First-principles data

Crystal, System, Functional, Remark, ¹⁷⁷Hf Fermi contact hyperfine interaction [MHz], ¹⁷⁷Hf dipolar HFC A_dip (A∥ = A_iso + 2A_dip) [MHz]
monoclinic HfO2, "point defect Lu(Hf), charge +1, spin 1, about C1 symmetry, nucleus: Hf with 7 O at 2.05 to 2.19 Å, 3.84 Å from the atom with the most spin", DD-PBE0 on HSE06 geometries, "a lower, rearranged state exists; the isotropic part lacks core polarization", -9.98, 0.36